Calculated properties

When Ge2TeSe4S2 (C2) (uniaxially strained by -3% along [010], zero transverse strain) is calculated with r2SCAN+rVV10, the mean density of states in a window of roughly ±0.2 eV centred on E_F is 0.108 states/eV per atom, the strain energy E_s is 7.958 meV atom⁻¹ and the uniaxial stress (+ tensile, − compressive) is -3.612 GPa.